Simulation summary

Q: What does PET-MAD-S 1.6 (machine-learned potential) give for the (0001) surface plane of Mo5 W2 (space group R-3m) (thickness t = 12.7 Å)?
A: The surface energy is 3.33 J/m².

Task: estimate the AM05 result for the (110) surface plane of Al1 Ti1 (space group Pmmm) (thickness t = 9.5 Å) (remark: doubtful: it includes the strain energy of another functional's geometry).
Answer: surface energy 1.71 J/m²